crystal & symmetry & case & theory & remark & result \\
\hline
Mg$_{3}$HfZr$_{12}$ & #123 & neutral magnesium antisite on the zirconium site ($\mathrm{Mg_{Zr}}$) (site 5 of 5), simulation box of 32 atoms & HSE06 & - & electronic DOS in a window of about ±0.4 eV centered on the Fermi energy 0.875 states/eV per atom \\
Pt$_{2}$Pd$_{4}$GeSi$_{2}$ & #1 & iron replacing platinum ($\mathrm{Fe_{Pt}}$) (3-fold site), 1 out of 6 & PBEsol & - & electronic DOS in a window of about ±0.4 eV centered on the Fermi energy 0.292 states/eV per atom; spin polarisation in the vicinity of the Fermi level -31.13 %; net μ$_{spin}$ per cell 2.38 μB; maximum spin magnetic moment on a single atom 2.476 μB \\
VMo$_{3}$Ga$_{2}$C$_{2}$ & #156 & neutral vacant molybdenum site ($\mathrm{Va_{Mo}}$) (site 2 of 3), simulation box of 32 atoms & r2SCAN & doubtful: the average over energy may be far from the value at the Fermi level itself, and can even change the other way & electronic DOS in a window of about ±0.4 eV centered on the Fermi energy 0.542 states/eV per atom \\
Sc$_{3}$Co$_{2}$In$_{4}$ & #174 & neutral vacant cobalt site ($\mathrm{Vac_{Co}}$) (9-fold site), simulation box of 27 atoms & LDA & - & electronic DOS in a window of about ±0.4 eV centered on the Fermi energy 0.733 states/eV per atom; spin polarisation in the vicinity of the Fermi level -10.75 %; net μ$_{spin}$ per cell 1.266 μB; maximum spin magnetic moment on a single atom 0.546 μB \\
Nb2PtPd9 & P4/mmm & neutral Pd vacancy (site 3 of 4), 24-atom cell & LDA & - & electronic DOS in a window of about ±0.4 eV centered on the Fermi energy 0.560 states/eV per atom \\
Ni$_{12}$P$_{5}$ & #2 & neutral vacant nickel site ($\mathrm{Vac_{Ni}}$) (12-fold site), simulation box of 34 atoms & BEEF-vdW & - & electronic DOS in a window of about ±0.4 eV centered on the Fermi energy 0.548 states/eV per atom \\
CrRh$_{3}$ & #187 & - & r²SCAN-L & - & electronic DOS in a window of about ±0.4 eV centered on the Fermi energy 1.135 states/eV per atom \\
WAl$_{5}$ & #182 & barium replacing tungsten ($\mathrm{Ba_{W}}$), 1 out of 8 & PBEsol & - & electronic DOS in a window of about ±0.4 eV centered on the Fermi energy 0.331 states/eV per atom \\
Fe$_{5}$B$_{2}$Si & #140 & cobalt replacing iron ($\mathrm{Co_{Fe}}$) (3-fold site), 1 out of 20 & r2SCAN & - & electronic DOS in a window of about ±0.4 eV centered on the Fermi energy 0.544 states/eV per atom; spin polarisation in the vicinity of the Fermi level -42.21 %; net μ$_{spin}$ per cell 43.42 μB; maximum spin magnetic moment on a single atom 2.611 μB \\
niobium monosulfide & #187 & selenium replacing sulfur ($\mathrm{Se_{S}}$), 3.7% Se substitution & PBEsol & - & electronic DOS in a window of about ±0.4 eV centered on the Fermi energy 0.586 states/eV per atom \\
HfPd$_{2}$Te$_{6}$ & #164 & platinum replacing palladium ($\mathrm{Pt_{Pd}}$), 1 out of 8 & rVV10 & - & electronic DOS in a window of about ±0.4 eV centered on the Fermi energy 0.512 states/eV per atom \\
In3Sn & P4/mmm & Pb substituting for Sn, 1 in 8 & PBEsol & - & electronic DOS in a window of about ±0.4 eV centered on the Fermi energy 0.483 states/eV per atom \\
AgAuSn$_{8}$ & #21 & - & vdW-DF & - & electronic DOS in a window of about ±0.4 eV centered on the Fermi energy 0.493 states/eV per atom; ΔH$_{mix}$ relative to AuSn$_{4}$ (Ccce) and AgSn$_{4}$ (Ccce) 0.224 meV atom⁻¹ \\
Ge$_{4}$Si$_{11}$C & #6 & neutral vacant silicon site ($\mathrm{Vac_{Si}}$) (site 3 of 11), simulation box of 32 atoms & HSE06 & - & electronic DOS in a window of about ±0.4 eV centered on the Fermi energy 0.057 states/eV per atom \\
Ti3Nb2C2N3 & I4/mmm & O substituting for N (next to 2 Nb and 4 Ti), 1 in 15 & HSE06 & - & electronic DOS in a window of about ±0.4 eV centered on the Fermi energy 0.300 states/eV per atom \\
Hf$_{3}$ZrSe$_{7}$Te & #156 & neutral vacant selenium site ($\mathrm{Vac_{Se}}$) (site 5 of 7), simulation box of 36 atoms & mBEEF & - & electronic DOS in a window of about ±0.4 eV centered on the Fermi energy 0.315 states/eV per atom \\
TaPt$_{3}$Se$_{8}$ & #164 & chlorine replacing selenium ($\mathrm{Cl_{Se}}$) (site 2 of 4), 1 out of 24 & rVV10 & - & electronic DOS in a window of about ±0.4 eV centered on the Fermi energy 0.404 states/eV per atom \\
C14 CeOs$_{2}$ & #194 & - & r2SCAN & - & electronic DOS in a window of about ±0.4 eV centered on the Fermi energy 1.526 states/eV per atom \\
YPd$_{2}$Al & #194 & cadmium replacing aluminum ($\mathrm{Cd_{Al}}$), 1 out of 8 & r²SCAN+rVV10 & - & electronic DOS in a window of about ±0.4 eV centered on the Fermi energy 0.513 states/eV per atom \\
WIr3 & Pm-3m & - & LDA & - & electronic DOS in a window of about ±0.4 eV centered on the Fermi energy 0.773 states/eV per atom \\
Ti$_{2}$ZnAl & #123 & - & HSE06 & - & electronic DOS in a window of about ±0.4 eV centered on the Fermi energy 0.690 states/eV per atom \\
CrRu$_{2}$ & #62 & - & HSE06 & - & electronic DOS in a window of about ±0.4 eV centered on the Fermi energy 0.515 states/eV per atom \\
Pd$_{5}$Ag$_{2}$Te & #107 & neutral silver antisite on the palladium site ($\mathrm{Ag_{Pd}}$) (12-fold site), simulation box of 32 atoms & r2SCAN & - & electronic DOS in a window of about ±0.4 eV centered on the Fermi energy 0.413 states/eV per atom \\
TaW3Mo3N7 & Cm & - & HSE06 & - & electronic DOS in a window of about ±0.4 eV centered on the Fermi energy 0.400 states/eV per atom \\